[DFT-r2SCAN] Cu2AgIn in P4/mmm (remark: doubtful: it includes the strain energy of another functional's geometry): formation energy from the elements = 0.04 eV/atom
[r²SCAN+rVV10] BP, sheet: ionization energy = 5.26 eV
[PET-OMat-S (machine-learned potential)] ordered Zn0.5Hg0.5S0.5Te0.5 in P3m1: C44 = 13.59 GPa, highest Γ-point phonon frequency of the simulation cell = 270.8 cm-1
[PBE+D3(BJ)] gallium monoselenide, freestanding sheet, parallel-stacked bilayer, Se on top of Se: lattice parameter along the a axis = 3.767 angstrom, mean distance to the closest neighbouring atom = 2.460 angstrom, distance between the outermost atomic planes = 13.40 angstrom, center-to-center interlayer distance = 8.594 angstrom
[SevenNet-l3i5 (machine-learned potential)] PtPdGe2 in Pmn21: bulk modulus = 121 GPa
[DFT-PBE] NiPdGeSi in Pm, superlattice with a 2 + 2 repeat: formation energy from the elements = -0.41 eV/atom
[DFT-PBE] Mn2RhCo in Fm-3m: calculated VBM–CBM gap = 0.00 eV
[rev-vdW-DF2] ordered Mo0.5W0.5Se0.25Te1.75 in Pm, superlattice with a 2 + 2 repeat: formation energy from the elements = -0.20 eV/atom
[optB86b-vdW] tantalum disulphide, freestanding sheet, 2L, θ = 0°, S-over-hollow registry: average DOS within approximately ±0.2 eV of the Fermi level = 0.743 states/eV per atom
[optB88-vdW] molybdenum(IV) telluride, freestanding sheet, 2L, θ = 0°, Te-over-hollow registry (remark: doubtful): ionization energy = 5.05 eV
[MACE-MPA-0 (machine-learned potential)] BaNi2AsP in Cmmm, superlattice with a 1 + 1 repeat: bulk modulus = 64 GPa
[RPBE] alpha-NiS in P63/mmc: average DOS within approximately ±0.4 eV of the Fermi level = 0.807 states/eV per atom
[DFT-PBEsol] ZnGeAsP in P-4, 2 + 2 superlattice: atomic volume = 21.0 Å3/atom
[PW91] TaCo3 in I4/mmm (remark: doubtful: it includes the strain energy of another functional's geometry): formation energy from the elements = -0.15 eV/atom
[DFT-PBE] rutile WO2 in P42/mnm: formation energy from the elements = -1.86 eV/atom [experiment: WO2 (monoclinic, P21/c): formation enthalpy -589.5 kJ/mol (298 K)]
[MACE-MPA-0 (machine-learned potential)] Mg2CdAs2 in P-4m2: formation energy from the elements = -0.37 eV/atom
[PBE+D3(BJ)] AlVSe4 in P2/m: lattice parameter along the a axis = 5.775 angstrom, cell parameter along the b axis = 3.393 angstrom, c = 6.190 angstrom, calculated density = 5.393 g/cm³, mean distance to the closest neighbouring atom = 2.483 angstrom, β angle of the conventional unit cell = 90.25 deg
[PBE+U] MnFeS2O8 in Amm2, 2 + 2 superlattice: atomic volume = 12.0 Å3/atom
[PBE+D3(BJ)] WMoSeSTe2 in P3m1, 1 + 1 superlattice: calculated density = 8.472 g/cm³, mean distance to the closest neighbouring atom = 2.560 angstrom, lattice parameter along the a axis = 3.353 angstrom, c = 13.01 angstrom, average distance from S to its 3 nearest neighbors = 2.427 angstrom, average distance from Se to its 3 nearest neighbors = 2.538 angstrom
[DFT-PBEsol] FeTeS in Pmn21: lattice parameter along the a axis = 3.615 angstrom, cell parameter along the b axis = 4.801 angstrom, c = 5.783 angstrom, calculated density = 7.131 g/cm³, mean distance to the closest neighbouring atom = 2.332 angstrom
[DFT (LDA)] A15 Nb3Ir: formation energy from the elements = -0.40 eV/atom
[r²SCAN+rVV10] BiSbSeTe2, freestanding sheet, parallel bilayer, Te-on-Se stacking: calculated smallest valence-to-conduction band gap at the same k-point = 0.620 eV
[PBE+D3(BJ)] ordered In0.5Ga0.5S, freestanding sheet, parallel-stacked bilayer, S on top of S: bilayer binding energy = 0.188 J/m²
[DFT-PBE] CdMnO2 in P3m1 (remark: not the ground state): net magnetization = 1.21 μ_B/atom